tetragonal CCr2Si2Y (P4/mmm) by DFT (r2SCAN) -> shear modulus 106 GPa, Young's modulus 259 GPa, Poisson ratio 0.22, density 5.20 g/cm³, hydrostatic bulk modulus 151 GPa, universal anisotropy index 0.12
rhombohedral Ir2Ti3V3 (R32) by DFT (r2SCAN) -> energy of formation -0.58 eV/atom
tetragonal C4CaCr4 (I4/m) by DFT (r2SCAN) -> mean Bader charge (Ca) 1.40 e, mean Bader charge (Cr) 1.18 e, mean Bader charge (C) -1.53 e
monoclinic CGaTi3 (C2/m) by DFT (r2SCAN) -> mean Bader basin volume (Ti) 12.1 Å³, mean Bader basin volume (Ga) 21.5 Å³, mean Bader basin volume (C) 13.4 Å³
tetragonal Ba2PuS6 (P42/nmc) by r2SCAN+rVV10 -> electrons per atom (filled shells, Ba 5p) 6.0, band centre from the valence band top (filled shells, Ba 5p) -12.33 eV, electrons per atom (filled shells, Pu 6d) 2.6, electrons per atom (filled shells, Pu 5f) 5.1, band centre from the valence band top (filled shells, Pu 5f) -1.35 eV, electrons per atom (filled shells, S 3p) 4.6
orthorhombic FeRb2Te2 (Ibam) by r2SCAN+rVV10 shifted to the HSE06 gap -> refractive index at 589 nm (along a) 2.18, refractive index at 589 nm (along b) 2.20, refractive index at 589 nm (along c) 3.48
C30H26N8NiO4S6 (P-1) by r2SCAN+rVV10 -> nearest neighbours (C–H) 1.08 Å, nearest neighbours (O–N) 1.23 Å, nearest neighbours (C–N) 1.32 Å, nearest neighbours (C–C) 1.37 Å, nearest neighbours (N–S) 1.65 Å, nearest neighbours (C–S) 1.73 Å
monoclinic Se8TlV5 (Cm) by DFT (r2SCAN) -> mean Bader charge (Tl) 0.66 e, mean Bader charge (V) 1.37 e, mean Bader charge (Se) -0.94 e
triclinic C2H8N8O6 (P-1) by r2SCAN+rVV10 -> electron mass (along b) 7.9 m_e
cubic F6FeK3 (Fm-3m) by r2SCAN+U -> net moment 0.00 μB/atom
hexagonal CHfSbTi (P-6m2) by DFT (r2SCAN) -> quadrupole coupling size (Ti) 6.09 MHz, highest NQR line (Ti) 1.31 MHz, field gradient Vzz (C) 0.15 ×10²¹ V/m², field gradient's asymmetry (C) 0.00
orthorhombic RhTi6Zn5 (Immm) by DFT (r2SCAN) -> nearest neighbours (Ti–Rh) 2.69 Å, nearest neighbours (Ti–Zn) 2.70 Å
monoclinic Cl6TlU (C2/m) by hybrid DFT (HSE06) -> calculated band gap 3.60 eV
tetragonal Cd2Cl7Cs2Rb (I4/mmm) by r2SCAN+rVV10 -> field gradient Vzz (Cs) -1.58 ×10²¹ V/m², field gradient's asymmetry (Cs) 0.00, quadrupole coupling size (Cs) 0.131 MHz, highest NQR line (Cs) 0.028 MHz, field gradient Vzz (Rb) 0.49 ×10²¹ V/m², field gradient's asymmetry (Rb) 0.00
triclinic C14H12BrNO (P-1) by hybrid DFT (HSE06) -> calculated least direct gap 2.79 eV, calculated band gap with spin-orbit coupling 2.79 eV
orthorhombic AlPt3V12 (Pmmm) by DFT (r2SCAN) -> volume 13.7 Å³/atom
cubic PdSb2 (Pa-3) by DFT (r2SCAN) -> quadrupole coupling size (Sb) 64.8 MHz, highest NQR line (Sb) 19.4 MHz
monoclinic CaF8Y2 (C2/m) by DFT (r2SCAN) -> mean electron mass 1.10 m_e
Y2IrGe2 (C2/m) by DFT (r2SCAN) -> bulk modulus 106 GPa
NaClF2 (P63/mmc) by DFT (r2SCAN) -> field gradient Vzz (Na) 1.04 ×10²¹ V/m², field gradient's asymmetry (Na) 0.00, quadrupole coupling size (Na) 2.62 MHz, highest NQR line (Na) 1.31 MHz, field gradient Vzz (Cl) 78.1 ×10²¹ V/m², field gradient's asymmetry (Cl) 0.00
monoclinic GaSn3Sr3 (C2/m) by DFT (r2SCAN) -> states at Fermi level with spin-orbit coupling 0.27 per eV per atom
tau-MnAl (P4/mmm) by DFT (r2SCAN) -> mean Bader charge (Mn) -0.51 e, mean Bader charge (Al) 0.51 e
monoclinic Bi3Mg2Ni3V (Cc) by DFT (r2SCAN) -> Curie Weiss temperature -481 K
SrBiMnSbO6 (Pc) by r2SCAN+U -> electrons per atom (filled shells, Bi 6s) 1.8, band centre from the valence band top (filled shells, Bi 6s) -9.04 eV, electrons per atom (filled shells, Bi 6p) 1.3, band centre from the valence band top (filled shells, Bi 6p) -4.31 eV, electrons per atom (filled shells, Mn 3d) 5.2, band centre from the valence band top (filled shells, Mn 3d) -2.27 eV
orthorhombic CoInTi (Cmcm) by DFT (r2SCAN) -> net moment 0.00 μB/atom
tetragonal Ba3GeS5 (I4/mcm) by r2SCAN+rVV10 -> energy of formation -1.89 eV/atom
hexagonal O9RaSi3Ti (P-6c2) by DFT (r2SCAN) -> field gradient Vzz (Ra) 35.8 ×10²¹ V/m², field gradient's asymmetry (Ra) 0.00, field gradient Vzz (Ti) -0.68 ×10²¹ V/m², field gradient's asymmetry (Ti) 0.00, quadrupole coupling size (Ti) 4.04 MHz, highest NQR line (Ti) 0.867 MHz
tetragonal Ag6CdTe4 (I-42m) by r2SCAN+rVV10 -> calculated band gap with spin-orbit coupling 0.00 eV
monoclinic Au5Zn2 (C2/c) by DFT (r2SCAN) -> elastic constant (C11) 163 GPa, elastic constant (C12) 113 GPa, elastic constant (C13) 118 GPa, elastic constant (C22) 149 GPa, elastic constant (C23) 110 GPa, elastic constant (C33) 169 GPa
Mg4RhSn2 (Cmmm) by DFT (r2SCAN) -> mean Bader basin volume (Mg) 7.7 Å³, mean Bader basin volume (Rh) 35.3 Å³, mean Bader basin volume (Sn) 40.6 Å³
tetragonal FeO6RuSn (P42nm) by r2SCAN+U -> quadrupole coupling size (Ru) 44.1 MHz, highest NQR line (Ru) 12.9 MHz
orthorhombic Ga3InSr4 (Pmm2) by DFT (r2SCAN) -> elastic constant (C44) 20.3 GPa, elastic constant (C55) 17.0 GPa, elastic constant (C66) 26.9 GPa